DFT results

We ran BLYP+D3 on tin at the antimony position (Sn_Sb) in a sheet of BiSbSeTe2 (sublattice concentration 1/4) (remark: doubtful) and found that its net μ_spin per cell is 0.295 μB and its highest spin moment of any atom is 0.048 μB.

When cadmium at the indium position (Cd_In) in Sc2InGaO6 (R3) (sublattice concentration 1/4) is calculated with GGA-PBEsol, the net μ_spin per cell is 0.998 μB and the highest spin moment of any atom is 0.100 μB.

We ran GGA-PBEsol on magnesium at the lithium position (Mg_Li) in ilmenite-type lithium niobate (sublattice concentration 1/8) and found that its net μ_spin per cell is 0.997 μB and its highest spin moment of any atom is 0.060 μB.

We ran BLYP on antimony at the silicon position (Sb_Si) in γ-magnesium orthosilicate (sublattice concentration 1/4) (remark: doubtful) and found that its net μ_spin per cell is 0.375 μB and its highest spin moment of any atom is 0.095 μB.